First-principles data

compound, symmetry, case, functional, remark, result, expt.
orthorhombic NiSiTe, Pca21, T = 600 K, DFT-r2SCAN, "metallic, and in good metals electrons carry most of the heat; the lattice part leaves out scattering by electrons, so may be too high", κph ∥ a 4.4 W/(m K); b-direction phonon thermal conductivity kph 3.2 W/(m K); κL along c 5.2 W/(m K), -
AlGeSe3, P-31m, at 300 K, r2SCAN+rVV10, -, phonon thermal conductivity 6.4 W/(m K); lattice thermal conductivity without isotope scattering 6.5 W/(m K); lattice contribution to the thermal conductivity with 100 nm grains 3.7 W/(m K); lattice thermal diffusivity 3.9 mm²/s; heat capacity at constant volume (Cv) 1.64 MJ/(m³ K); heat-capacity-weighted anharmonic phonon linewidth as a percentage of frequency 2.1, -
γ-calcium sulfate, P6222, T = 300 K, DFT-r2SCAN, -, phonon thermal conductivity 2.8 W/(m K); lattice thermal conductivity without isotope scattering 2.8 W/(m K); lattice contribution to the thermal conductivity with 100 nm grains 2.2 W/(m K); lattice thermal diffusivity 1.5 mm²/s; heat capacity at constant volume (Cv) 1.85 MJ/(m³ K); heat-capacity-weighted anharmonic phonon linewidth as a percentage of frequency 2.9, CaSO4 (Cmcm): thermal conductivity 5.2 W/(m K) (273 K)
trigonal sodium hexachloromolybdate(III), P-31c, T = 300 K, r2SCAN+U+rVV10, -, phonon thermal conductivity 0.99 W/(m K); lattice thermal conductivity without isotope scattering 0.99 W/(m K); lattice contribution to the thermal conductivity with 100 nm grains 0.82 W/(m K); lattice thermal diffusivity 0.62 mm²/s; heat capacity at constant volume (Cv) 1.60 MJ/(m³ K); heat-capacity-weighted anharmonic phonon linewidth as a percentage of frequency 5.0, -
pyrite-type magnesium peroxide, -, T = 600 K, DFT-r2SCAN, -, phonon thermal conductivity 18 W/(m K); lattice thermal conductivity without isotope scattering 18 W/(m K); lattice contribution to the thermal conductivity with 100 nm grains 14 W/(m K); lattice thermal diffusivity 4.5 mm²/s; heat capacity at constant volume (Cv) 3.99 MJ/(m³ K); heat-capacity-weighted anharmonic phonon linewidth as a percentage of frequency 2.6, -
monoclinic BaCa(HPO4)2, P21/c, T = 300 K, DFT-r2SCAN, -, phonon thermal conductivity 1.3 W/(m K); lattice thermal conductivity without isotope scattering 1.3 W/(m K); lattice contribution to the thermal conductivity with 100 nm grains 1.2 W/(m K); lattice thermal diffusivity 0.60 mm²/s; heat capacity at constant volume (Cv) 2.09 MJ/(m³ K); heat-capacity-weighted anharmonic phonon linewidth as a percentage of frequency 3.6, -
SrSO3, P21/m, at 300 K, DFT-r2SCAN, -, phonon thermal conductivity 2.6 W/(m K); lattice thermal conductivity without isotope scattering 2.6 W/(m K); lattice contribution to the thermal conductivity with 100 nm grains 2.2 W/(m K); lattice thermal diffusivity 1.2 mm²/s; heat capacity at constant volume (Cv) 2.14 MJ/(m³ K); heat-capacity-weighted anharmonic phonon linewidth as a percentage of frequency 2.5, -
orthorhombic Sr3MgGeN4, Pnna, T = 300 K, DFT-r2SCAN, -, phonon thermal conductivity 3.7 W/(m K); lattice thermal conductivity without isotope scattering 3.8 W/(m K); lattice contribution to the thermal conductivity with 100 nm grains 2.6 W/(m K); lattice thermal diffusivity 1.8 mm²/s; heat capacity at constant volume (Cv) 2.06 MJ/(m³ K); heat-capacity-weighted anharmonic phonon linewidth as a percentage of frequency 1.9, -
rhombohedral K5CuSb2, R-3m, T = 300 K, r2SCAN+rVV10, -, κph ∥ a 0.53 W/(m K); b-direction phonon thermal conductivity kph 0.53 W/(m K); κL along c 0.55 W/(m K), -
montroydite (mercuric oxide), Pnma, T = 300 K, r2SCAN+rVV10, -, κph ∥ a 10 W/(m K); b-direction phonon thermal conductivity kph 1.5 W/(m K); κL along c 2.1 W/(m K), -
tetragonal K2SrP4O12, I-4, T = 600 K, DFT-r2SCAN, -, phonon thermal conductivity 0.69 W/(m K); lattice thermal conductivity without isotope scattering 0.69 W/(m K); lattice contribution to the thermal conductivity with 100 nm grains 0.67 W/(m K); lattice thermal diffusivity 0.29 mm²/s; heat capacity at constant volume (Cv) 2.41 MJ/(m³ K); heat-capacity-weighted anharmonic phonon linewidth as a percentage of frequency 7.4, -
rhombohedral Ca3EuBr8, R-3m, T = 300 K, r2SCAN+rVV10, -, phonon thermal conductivity 1.4 W/(m K); lattice thermal conductivity without isotope scattering 1.4 W/(m K); lattice contribution to the thermal conductivity with 100 nm grains 1.3 W/(m K); lattice thermal diffusivity 1.1 mm²/s; heat capacity at constant volume (Cv) 1.22 MJ/(m³ K); heat-capacity-weighted anharmonic phonon linewidth as a percentage of frequency 4.3, -
tetragonal LiGa(SeO3)2, I-42d, T = 600 K, DFT-r2SCAN, -, κph ∥ a 1.6 W/(m K); b-direction phonon thermal conductivity kph 1.6 W/(m K); κL along c 2.1 W/(m K), -
SrW2O6, C2/m, at 600 K, r2SCAN+U, -, phonon thermal conductivity 2.5 W/(m K); lattice thermal conductivity without isotope scattering 2.5 W/(m K); lattice contribution to the thermal conductivity with 100 nm grains 2.1 W/(m K); lattice thermal diffusivity 0.93 mm²/s; heat capacity at constant volume (Cv) 2.66 MJ/(m³ K); heat-capacity-weighted anharmonic phonon linewidth as a percentage of frequency 4.7, -
rhombohedral lutetium oxide, R-3c, T = 300 K, DFT-r2SCAN, -, phonon thermal conductivity 15 W/(m K); lattice thermal conductivity without isotope scattering 15 W/(m K); lattice contribution to the thermal conductivity with 100 nm grains 7.0 W/(m K); lattice thermal diffusivity 6.1 mm²/s; heat capacity at constant volume (Cv) 2.49 MJ/(m³ K); heat-capacity-weighted anharmonic phonon linewidth as a percentage of frequency 1.7, "Lu2O3 (Ia-3): thermal conductivity 12.6 W/(m K) (single crystal, undoped)"
TaRhSn, F-43m, at 600 K, DFT-r2SCAN, -, phonon thermal conductivity 9.2 W/(m K); lattice thermal conductivity without isotope scattering 9.3 W/(m K); lattice contribution to the thermal conductivity with 100 nm grains 6.1 W/(m K); lattice thermal diffusivity 4.4 mm²/s; heat capacity at constant volume (Cv) 2.10 MJ/(m³ K); heat-capacity-weighted anharmonic phonon linewidth as a percentage of frequency 1.2, -